First-principles data

## HF<sub>2</sub>⁻-mediated Si–N bond scission in the SiCN model cluster Si(OH)<sub>3</sub>-NHSi(CH<sub>3</sub>)<sub>3</sub> in water, associative pathway, 3 additional explicit waters, etchant concentration 1 mol/L
ωB97M-V/SMD//B3LYP-D4 results
remark: this method missed its lab check
electronic energy ΔE of the prereaction complex referenced to the free reactants: -54.9 kJ mol⁻¹
ΔE‡_el (separated reactants → TS1, Si-F bond formation): -37.8 kJ mol⁻¹
E<sub>elec</sub> rel. to isolated reactants (INT, adduct): -91.6 kJ mol⁻¹
electronic energy of the second transition state (Si–N bond breaking) with respect to the isolated reactants: -76.3 kJ mol⁻¹
E<sub>el</sub>(product complex) − E<sub>el</sub>(separated reactants): -99.9 kJ mol⁻¹

## aqueous cleavage of the Sn-O bond of Sn(OH)3-OIn(OH)2(H2O) (a cluster model of an oxide of In, Ga, Zn or Sn, such as IGZO or ITO) by H3PO4, explicit solvation by 3 further H2O, 1 mol dm⁻³ etchant, mechanism in which the metal first coordinates the new ligand
ωB97M-V/SMD//B3LYP-D4 results
remark: this method missed its lab check; includes the metal's uptake of water; the metal may hold too few waters; forms with a further bridge, which can be much lower, were left out
electronic energy ΔE of the prereaction complex referenced to the free reactants: -205.0 kJ mol⁻¹
ΔE‡_el (separated reactants → TS1, Sn-O bond formation): -177.1 kJ mol⁻¹
ΔE<sub>el</sub>(INT1, bond intact, new non-aqua ligand on the metal) vs. separated reactants: -221.6 kJ mol⁻¹
electronic energy change from the separated reactants to the second transition state, in which a new Sn–O bond is formed: -198.8 kJ mol⁻¹
electronic energy of the second intermediate (bond intact, new non-water ligand on the metal) relative to separated reactants: -219.6 kJ mol⁻¹
relative electronic energy of TS3 (Sn-O scission, separated reactants set to zero): -151.8 kJ mol⁻¹

## neutral aqueous hydrolysis of InCl<sub>2</sub>(H<sub>2</sub>O)–NH<sub>2</sub> (a cluster mimicking InN) at the In–N bond, 3 extra explicit H2O, pure water, hydrolysis reaction
ωB97M-V/SMD//B3LYP-D4 results
remark: this method missed its lab check; includes the metal's uptake of water; the metal may hold too few waters
electronic energy ΔE of the prereaction complex referenced to the free reactants: -71.1 kJ mol⁻¹
TS electronic energy relative to free reactants (In-N bond breaking): -15.4 kJ mol⁻¹
E<sub>el</sub>(product complex) − E<sub>el</sub>(separated reactants): -49.9 kJ mol⁻¹

## the aqueous cleavage of the Si-N bond of SiF3-NH2 (a cluster model of silicon nitride) by water, 3 further explicit waters, in pure water, associative path
ωB97M-V/SMD//B3LYP-D4 results
remark: this method missed its lab check
electronic energy ΔE of the prereaction complex referenced to the free reactants: -19.5 kJ mol⁻¹
ΔE<sub>elec</sub> of the first intermediate (adduct) vs. separated reactants: -45.8 kJ mol⁻¹
ΔE<sub>elec</sub> of the H-transfer transition state TS2 vs. separated reactants: -31.7 kJ mol⁻¹
electronic energy of the second intermediate (adduct) relative to the isolated reactants: -48.2 kJ mol⁻¹
E(TS3) − E(separated reactants) for the step with 2 H transfers: -42.5 kJ mol⁻¹
E<sub>el</sub>(INT3, adduct) − E<sub>el</sub>(separated reactants): -105.3 kJ mol⁻¹

## hydrolytic cleavage of the hafnium–oxygen bond of the HfO<sub>2</sub> model compound Hf(OH)<sub>3</sub>-OHf(OH)<sub>3</sub> by H<sub>3</sub>O⁺ in aqueous acid, extra explicit H2O: 3, etchant: 1 mol/L, reaction type: hydrolysis
ωB97M-V/SMD//B3LYP-D4 results
remark: this method missed its lab check; includes the metal's uptake of water; the metal may hold too few waters; forms with a further bridge, which can be much lower, were left out
electronic energy ΔE of the prereaction complex referenced to the free reactants: -208.0 kJ mol⁻¹
TS electronic energy relative to free reactants (Hf-O bond breaking): -146.8 kJ mol⁻¹
E<sub>el</sub>(product complex) − E<sub>el</sub>(separated reactants): -160.5 kJ mol⁻¹

## aqueous-phase oxidation of GeH(SiH<sub>3</sub>)<sub>2</sub>-SiH<sub>3</sub> (a model cluster for SiGe) with H<sub>2</sub>O<sub>2</sub> at the Ge-Si bond, etchant conc. 1 M, single-step oxidation, 3 added explicit H₂O
ωB97M-V/SMD//B3LYP-D4 results
remark: this method missed its lab check
electronic energy ΔE of the prereaction complex referenced to the free reactants: -23.2 kJ mol⁻¹
electronic energy of the transition state relative to the separated reactants (Ge-O forms, Si-O forms, Ge-Si breaks, O-O breaks and 4 H transfers): 79.3 kJ/mol
E<sub>el</sub>(product complex) − E<sub>el</sub>(separated reactants): -443.0 kJ mol⁻¹

## wet-etch step in which HF in water breaks the Si-C bond of the SiC or SiCO model cluster Si(OH)<sub>3</sub>-CH<sub>2</sub>SiH<sub>3</sub>, 1 M etchant, +3 explicit H2O, dissociative route
ωB97M-V/SMD//B3LYP-D4 results
remark: this method missed its lab check
electronic energy ΔE of the prereaction complex referenced to the free reactants: -34.5 kJ mol⁻¹
electronic energy of the first transition state relative to the separated reactants (H transfer): 101.7 kJ/mol
electronic energy of the first intermediate relative to the separated reactants (with the bond whole): 98.8 kJ/mol
ΔE(TS2, Si–C cleavage + H transfer) vs. separated reactants: 116.9 kJ mol⁻¹
electronic energy of the second intermediate relative to the separated reactants (with the bond broken and nothing in its place): 67.7 kJ/mol
E<sub>el</sub>(product complex) − E<sub>el</sub>(separated reactants): -135.2 kJ mol⁻¹

## Ga-P bond oxidation by H<sub>2</sub>O<sub>2</sub> + H<sub>3</sub>O⁺ (aqueous, Ga(OH)<sub>2</sub>(H<sub>2</sub>O)-PH<sub>2</sub> cluster as a model for GaP), 3 extra waters included explicitly, relative to the preassociated etchant at 1 M, multistep oxidation path
ωB97M-V/SMD//B3LYP-D4 results
remark: this method missed its lab check; includes the metal's uptake of water; the metal may hold too few waters
electronic energy ΔE of the prereaction complex referenced to the free reactants: -102.5 kJ mol⁻¹
electronic energy of the first intermediate relative to the separated reactants (with the bond whole and no new group other than water on the metal after the oxidant has split): -419.2 kJ/mol
ΔE<sub>elec</sub> of the H-transfer transition state TS2 vs. separated reactants: -409.6 kJ mol⁻¹
electronic energy of the second intermediate relative to the separated reactants (with the bond whole and no new group other than water on the metal after the oxidant has split): -426.3 kJ/mol
third-transition-state electronic energy ΔE measured from the isolated reactants (Ga–O bond making): -402.7 kJ mol⁻¹
electronic energy of the third intermediate relative to the separated reactants (with the bond whole and a new group other than water on the metal after the oxidant has split): -431.7 kJ/mol

## Si–N bond cleavage in the silicon nitride cluster model Si(NH<sub>2</sub>)<sub>3</sub>-N(SiH<sub>3</sub>)<sub>2</sub> by HF with acetic acid in aqueous solution, associative mechanism, 3 additional explicit waters, preformed etchant complex at 1 mol/L
ωB97M-V/SMD//B3LYP-D4 results
remark: this method missed its lab check
electronic energy ΔE of the prereaction complex referenced to the free reactants: -72.4 kJ mol⁻¹
ΔE‡_el (separated reactants → TS1, Si-F bond formation): -67.7 kJ mol⁻¹
ΔE<sub>elec</sub> of the first intermediate (adduct) vs. separated reactants: -124.6 kJ mol⁻¹
ΔE<sub>elec</sub> of the H-transfer transition state TS2 vs. separated reactants: -122.2 kJ mol⁻¹
electronic energy of the second intermediate (adduct) relative to the isolated reactants: -144.7 kJ mol⁻¹
third-transition-state electronic energy ΔE measured from the isolated reactants (Si–O bond making): -120.8 kJ mol⁻¹

## aqueous cleavage of the Sb-O bond of Sb(OH)2-OSb(OH)2 (a cluster model of the native oxide of a III-V compound of Sb) by H2O2 (keeping its O-O bond), associative pathway, 3 additional explicit waters, etchant concentration 1 mol/L
ωB97M-V/SMD//B3LYP-D4 results
remark: this method missed its lab check
electronic energy ΔE of the prereaction complex referenced to the free reactants: -47.4 kJ mol⁻¹
TS1 electronic energy relative to infinitely separated reactants (Sb-O bond forming, 2 H transfers): 13.8 kJ mol⁻¹
E<sub>elec</sub> rel. to isolated reactants (INT, adduct): -31.2 kJ mol⁻¹
E<sub>el</sub>(product complex) − E<sub>el</sub>(separated reactants): -26.4 kJ mol⁻¹

## the aqueous cleavage of the As-O bond of As(OH)2-OAs(OH)2 (a cluster model of the native oxide of a III-V compound of As) by F⁻, 3 further explicit waters, etchant at 1 mol/L, associative path
ωB97M-V/SMD//B3LYP-D4 results
remark: this method missed its lab check
electronic energy ΔE of the prereaction complex referenced to the free reactants: -62.0 kJ mol⁻¹
E<sub>elec</sub> rel. to isolated reactants (INT, adduct): -15.8 kJ mol⁻¹
electronic energy of the second transition state (As–O bond breaking) with respect to the isolated reactants: -1.7 kJ mol⁻¹
E<sub>el</sub>(product complex) − E<sub>el</sub>(separated reactants): -36.6 kJ mol⁻¹

## aqueous cleavage of the Si-N bond of Si(NH2)2(OH)-NHSiH3 (a cluster model of silicon nitride) by water (helped by NH4⁺), associative pathway, 3 additional explicit waters, etchant concentration 1 mol/L
ωB97M-V/SMD//B3LYP-D4 results
remark: this method missed its lab check
electronic energy ΔE of the prereaction complex referenced to the free reactants: -42.8 kJ mol⁻¹
ΔE<sub>elec</sub> of TS1 (Si–O formation, H transfer) vs. separated reactants: -13.9 kJ mol⁻¹
ΔE<sub>elec</sub> of the first intermediate (adduct) vs. separated reactants: -85.6 kJ mol⁻¹
ΔE<sub>elec</sub> of the H-transfer transition state TS2 vs. separated reactants: -42.3 kJ mol⁻¹
electronic energy of the second intermediate (adduct) relative to the isolated reactants: -73.9 kJ mol⁻¹
electronic energy change from the separated reactants to transition state 3 (hydrogen transfer): -58.4 kJ mol⁻¹

## cleavage of the Si–N bond in the silicon nitride model cluster Si(NH<sub>2</sub>)<sub>2</sub>F-NHSiH<sub>3</sub> by aqueous HF<sub>2</sub>⁻ in the presence of NH<sub>4</sub>⁺, associative mechanism, 3 additional explicit waters, preformed etchant complex at 1 mol/L
ωB97M-V/SMD//B3LYP-D4 results
remark: this method missed its lab check
electronic energy ΔE of the prereaction complex referenced to the free reactants: -41.5 kJ mol⁻¹
ΔE‡_el (separated reactants → TS1, Si-F bond formation): -35.3 kJ mol⁻¹
ΔE<sub>elec</sub> of the first intermediate (adduct) vs. separated reactants: -106.7 kJ mol⁻¹
ΔE<sub>elec</sub> of the H-transfer transition state TS2 vs. separated reactants: -76.2 kJ mol⁻¹
electronic energy of the second intermediate (adduct) relative to the isolated reactants: -89.1 kJ mol⁻¹
third-transition-state electronic energy ΔE measured from the isolated reactants (Si–F bond making): -78.8 kJ mol⁻¹

## the aqueous cleavage of the Ga-O bond of Ga(OH)F(H2O)-OGa(OH)2(H2O) (a cluster model of Ga2O3) by H2O2 (keeping its O-O bond), 3 further explicit waters, etchant at 1 mol/L, a path on which the metal first binds the new group
ωB97M-V/SMD//B3LYP-D4 results
remark: this method missed its lab check; includes the metal's uptake of water; the metal may hold too few waters; forms with a further bridge, which can be much lower, were left out
electronic energy ΔE of the prereaction complex referenced to the free reactants: -92.0 kJ mol⁻¹
ΔE‡_el (separated reactants → TS1, Ga-O bond formation): -58.2 kJ mol⁻¹
ΔE<sub>elec</sub> (separated reactants → INT, bond intact, new metal-bound group other than H2O): -83.0 kJ mol⁻¹
electronic energy of the second transition state (Ga–O bond breaking) with respect to the isolated reactants: -33.8 kJ mol⁻¹
E<sub>el</sub>(product complex) − E<sub>el</sub>(separated reactants): -64.2 kJ mol⁻¹

## the aqueous cleavage of the Si-C bond of Si(OH)3-CH2SiH3 (a cluster model of SiC or SiCO) by water, 2 further explicit waters, in pure water, direct path with no adduct
ωB97M-V/SMD//B3LYP-D4 results
remark: this method missed its lab check
electronic energy ΔE of the prereaction complex referenced to the free reactants: -44.7 kJ mol⁻¹
electronic energy of the transition state relative to the separated reactants (Si-O forms, Si-C breaks and H transfer): 140.0 kJ/mol
E<sub>el</sub>(product complex) − E<sub>el</sub>(separated reactants): -117.9 kJ mol⁻¹

## neutral aqueous hydrolysis of Ga(OH)<sub>2</sub>(H<sub>2</sub>O)–OGa(OH)<sub>2</sub>(H<sub>2</sub>O) (a cluster mimicking Ga<sub>2</sub>O<sub>3</sub>) at the Ga–O bond, 3 extra explicit H2O, pure water, hydrolysis reaction
ωB97M-V/SMD//B3LYP-D4 results
remark: this method missed its lab check; includes the metal's uptake of water; the metal may hold too few waters; forms with a further bridge, which can be much lower, were left out
electronic energy ΔE of the prereaction complex referenced to the free reactants: -71.3 kJ mol⁻¹
TS electronic energy relative to free reactants (Ga-O bond breaking): -45.1 kJ mol⁻¹
E<sub>el</sub>(product complex) − E<sub>el</sub>(separated reactants): -61.2 kJ mol⁻¹

## the aqueous cleavage of the Hf-O bond of Hf(OH)3-OSi(OH)3 (a cluster model of a silicate of Hf) by acid hydrolysis with H3O⁺, 3 further explicit waters, etchant at 1 mol/L, hydrolysis
ωB97M-V/SMD//B3LYP-D4 results
remark: this method missed its lab check; includes the metal's uptake of water; the metal may hold too few waters; forms with a further bridge, which can be much lower, were left out
electronic energy ΔE of the prereaction complex referenced to the free reactants: -153.8 kJ mol⁻¹
TS electronic energy relative to free reactants (Hf-O bond breaking): -89.2 kJ mol⁻¹
E<sub>el</sub>(product complex) − E<sub>el</sub>(separated reactants): -125.9 kJ mol⁻¹

## HF-induced rupture of the Si–Si bond in the model silicon cluster Si(OH)<sub>3</sub>-SiH<sub>3</sub> in water with HCl present, associative mechanism, 3 additional explicit waters, preformed etchant complex at 1 mol/L
ωB97M-V/SMD//B3LYP-D4 results
remark: this method missed its lab check
electronic energy ΔE of the prereaction complex referenced to the free reactants: -47.6 kJ mol⁻¹
ΔE<sub>elec</sub> of TS1 (Si–F formation, H transfer) vs. separated reactants: -14.2 kJ mol⁻¹
E<sub>elec</sub> rel. to isolated reactants (INT, adduct): -29.6 kJ mol⁻¹
electronic energy of the second transition state relative to the separated reactants (Si-Si breaks and 2 H transfers): 18.0 kJ/mol
E<sub>el</sub>(product complex) − E<sub>el</sub>(separated reactants): -178.1 kJ mol⁻¹

## aqueous cleavage of the Si-O bond of Si(OH)3-OH by water (helped by H3PO4), associative pathway, 3 additional explicit waters, etchant concentration 1 mol/L
ωB97M-V/SMD//B3LYP-D4 results
remark: this method missed its lab check
electronic energy ΔE of the prereaction complex referenced to the free reactants: -46.7 kJ mol⁻¹
TS1 electronic energy relative to infinitely separated reactants (Si-O bond forming, 2 H transfers): 6.3 kJ mol⁻¹
ΔE<sub>elec</sub> of the first intermediate (adduct) vs. separated reactants: 0.3 kJ mol⁻¹
ΔE<sub>elec</sub> of the H-transfer transition state TS2 vs. separated reactants: 3.8 kJ mol⁻¹
electronic energy of the second intermediate (adduct) relative to the isolated reactants: -7.4 kJ mol⁻¹
relative electronic energy of TS3 (Si-O scission, separated reactants set to zero): -4.2 kJ mol⁻¹

## the aqueous cleavage of the Si-C bond of Si(CH2SiH3)(OH)2-CH2SiH3 (a cluster model of SiC or SiCO) by HF2⁻, 3 further explicit waters, etchant at 1 mol/L, associative path
ωB97M-V/SMD//B3LYP-D4 results
remark: this method missed its lab check
electronic energy ΔE of the prereaction complex referenced to the free reactants: -49.9 kJ mol⁻¹
ΔE‡_el (separated reactants → TS1, Si-F bond formation): 7.2 kJ mol⁻¹
E<sub>elec</sub> rel. to isolated reactants (INT, adduct): -16.4 kJ mol⁻¹
ΔE‡_elec (separated reactants → TS2, Si–C bond rupture, 3 × H transfer): 84.2 kJ mol⁻¹
E<sub>el</sub>(product complex) − E<sub>el</sub>(separated reactants): -147.7 kJ mol⁻¹

## aqueous silicon–oxygen bond hydrolysis facilitated by 1,2-diaminoethane in the Si(CH<sub>3</sub>)<sub>3</sub>–OSiH<sub>3</sub> cluster representing a low-κ organosilicate, associative pathway, 3 additional explicit waters, etchant concentration 1 mol/L
ωB97M-V/SMD//B3LYP-D4 results
remark: this method missed its lab check
electronic energy ΔE of the prereaction complex referenced to the free reactants: -30.8 kJ mol⁻¹
ΔE<sub>elec</sub> of TS1 (Si–O formation, H transfer) vs. separated reactants: 28.8 kJ mol⁻¹
E<sub>elec</sub> rel. to isolated reactants (INT, adduct): 14.0 kJ mol⁻¹
electronic energy of the second transition state (Si–O bond breaking) with respect to the isolated reactants: 22.7 kJ mol⁻¹
E<sub>el</sub>(product complex) − E<sub>el</sub>(separated reactants): -29.9 kJ mol⁻¹

## aqueous cleavage of the Si-O bond of Si(CH2SiH3)(OH)2-OSiH3 (a cluster model of a low-k film or a silane's monolayer) by acid hydrolysis with H3O⁺, associative pathway, 3 additional explicit waters, etchant concentration 1 mol/L
ωB97M-V/SMD//B3LYP-D4 results
remark: this method missed its lab check; probably too high, as the hydronium must stay beside the bond
electronic energy ΔE of the prereaction complex referenced to the free reactants: -36.9 kJ mol⁻¹
ΔE<sub>elec</sub> of TS1 (Si–O formation, H transfer) vs. separated reactants: 33.4 kJ mol⁻¹
E<sub>elec</sub> rel. to isolated reactants (INT, adduct): 14.4 kJ mol⁻¹
ΔE(TS2, Si–O cleavage + H transfer) vs. separated reactants: 23.3 kJ mol⁻¹
E<sub>el</sub>(product complex) − E<sub>el</sub>(separated reactants): -20.4 kJ mol⁻¹

## Si–O bond cleavage in Si(OSiH<sub>3</sub>)<sub>2</sub>F-OSiH<sub>3</sub> (SiO<sub>2</sub> cluster model) by HF with H<sub>3</sub>PO<sub>4</sub> in aqueous solution, associative mechanism, 3 additional explicit waters, preformed etchant complex at 1 mol/L
ωB97M-V/SMD//B3LYP-D4 results
remark: this method missed its lab check
electronic energy ΔE of the prereaction complex referenced to the free reactants: -36.8 kJ mol⁻¹
ΔE<sub>elec</sub> of TS1 (Si–F formation, H transfer) vs. separated reactants: -16.6 kJ mol⁻¹
ΔE<sub>elec</sub> of the first intermediate (adduct) vs. separated reactants: -36.2 kJ mol⁻¹
ΔE<sub>elec</sub> of the H-transfer transition state TS2 vs. separated reactants: -23.4 kJ mol⁻¹
electronic energy of the second intermediate (adduct) relative to the isolated reactants: -26.0 kJ mol⁻¹
relative electronic energy of TS3 (Si-O scission, separated reactants set to zero): -19.7 kJ mol⁻¹

## aqueous-phase H<sub>3</sub>PO<sub>4</sub> attack that cleaves the Hf–O bond of the Hf-silicate model cluster Hf(OH)<sub>3</sub>-OSi(OH)<sub>3</sub>, explicit solvation by 3 further H2O, 1 mol dm⁻³ etchant, mechanism in which the metal first coordinates the new ligand
ωB97M-V/SMD//B3LYP-D4 results
remark: this method missed its lab check; includes the metal's uptake of water; the metal may hold too few waters; forms with a further bridge, which can be much lower, were left out
electronic energy ΔE of the prereaction complex referenced to the free reactants: -164.5 kJ mol⁻¹
ΔE‡_el (separated reactants → TS1, Hf-O bond formation): -125.4 kJ mol⁻¹
ΔE<sub>el</sub>(INT1, bond intact, new non-aqua ligand on the metal) vs. separated reactants: -189.8 kJ mol⁻¹
ΔE<sub>elec</sub> of the H-transfer transition state TS2 vs. separated reactants: -152.5 kJ mol⁻¹
electronic energy of the second intermediate (bond intact, new non-water ligand on the metal) relative to separated reactants: -156.3 kJ mol⁻¹
relative electronic energy of TS3 (Hf-O scission, separated reactants set to zero): -129.8 kJ mol⁻¹